compound	case	functional	result
(101) surface of α-cristobalite SiO₂ with 4.9 Q³ silanols/nm²	band of the Si-O stretch of OH bonded to Si (mixed with the bend of OH bonded to Si; motion of the slab's own bonds; 9 modes per cell) at the reacting site before the step O-H* + Hf(OMe)4 → O-Hf(OMe)3* + MeOH, 1.6 nm² cell	r²SCAN+rVV10	avg. bond length (stretching bonds) 1.630 Å; Cartesian force constant of the bonded pair projected onto the bond axis 26.3 eV/Å²; participation of the named motion in the band 54 %
β-Si₃N₄(0001) (NH₂: 6.0 nm⁻², NH: 6.0 nm⁻²)	band of the antisymmetric Si-N stretch of NH bonded to two Si (one mode per cell) at the reacting site before the step N-H* + HfCl4 → N-HfCl3* + HCl, 1.5 nm² cell	PBEsol	avg. bond length (stretching bonds) 1.718 Å